DFT results

r2SCAN+rVV10 run on Li3AlF6 [R-3c] finished: density = 2.32 g cm⁻³, decomposition energy (negative if stable) = 52 meV atom⁻¹, E_coh = 4.85 eV/atom
r2SCAN+rVV10 run on Tl3VSe4 [I-43m] finished: density = 7.05 g cm⁻³, decomposition energy (negative if stable) = -48 meV atom⁻¹, E_coh = 3.48 eV/atom
GGA-PBEsol run on ordered Sr0.5Ca0.5Pt [Amm2] finished: density = 8.95 g cm⁻³, density of states at the Fermi energy = 0.18 per eV per atom
r²SCAN run on 2H-LiTaSe2 finished: density = 7.97 g cm⁻³, decomposition energy (negative if stable) = -7 meV atom⁻¹, E_coh = 4.80 eV/atom
r²SCAN run on ZnSc2Se4 [Fd-3m] finished: density = 4.70 g cm⁻³, decomposition energy (negative if stable) = 14 meV atom⁻¹, E_coh = 4.44 eV/atom
GGA-PBEsol run on ZrSiTe (zirconium silicon telluride) [P4/nmm] finished: density = 6.58 g cm⁻³, density of states at the Fermi energy = 0.10 per eV per atom; vs experiment: density 6.309 g/cm³ (tetragonal, X-ray density from lattice parameters)
r²SCAN run on CsNa4PbSb [R3m] finished: density = 3.71 g cm⁻³, decomposition energy (negative if stable) = 137 meV atom⁻¹, E_coh = 1.80 eV/atom, density of states at the Fermi energy = 0.36 per eV per atom
r2SCAN+rVV10 run on half-Heusler HfIrSb [F-43m] finished: density = 13.21 g cm⁻³, decomposition energy (negative if stable) = -273 meV atom⁻¹, E_coh = 6.72 eV/atom